Q: What does DFT-PBEsol give for Cs3Rb2AuBi2 [R-3m]?
A: The stiffness matrix element C13 is 4.07 GPa, the stiffness matrix element C33 is 33.62 GPa, the stiffness matrix element C44 is 3.47 GPa, the Poisson's ratio νH in the Hill approximation is 0.306, the isotropic aggregate VP is 1.975 km s⁻¹ and the polycrystalline shear wave velocity is 1.045 km s⁻¹.